First-principles data

According to r2SCAN, an In atom (bonded to 5 O; 3.98 Å from the defect) at interstitial H (charge -1; as a hydroxyl; nearest metals Zn at 2.4 Å, Ga at 2.4 Å, Zn at 2.5 Å, In at 2.7 Å and In at 2.8 Å) in amorphous InGaZnO4 (remark: not checked against measurements; a learned potential made the glass; metals trap two of the electrons, and in HSE06 such forms are almost never as stable as charge +1; without the cell's charged background, about 0.2 eV higher per unit of positive charge; with the core hole its sign may differ) has an initial-state In 1s binding-energy shift (relative to its element's mean in the defect-free film) of 0.01 eV and an initial-state In 1s binding-energy shift (relative to the same atom without the defect) of 0.01 eV.
According to PBEsol ΔSCF on r2SCAN+rVV10 geometries, a C atom (in C11H25HfN3; bonded to 3 H and N; 3.0 Å above the adsorbate-free surface's top heavy atom; one of 5 alike) of reacted HfCp(NMe2)3 (turned into C11H25HfN3 (with H2 from the slab, on O)) on α-quartz SiO2(0001) with a geminal silanol surface concentration of 9.7 × 10¹⁴ cm⁻² (θ = 0.70 nm⁻²) (remark: not checked against measurements; other products may be lower) has a core-level C 1s binding-energy shift (relative to C bonded to 3 H and N in gaseous HfCp(NMe2)3) of 1.02 eV.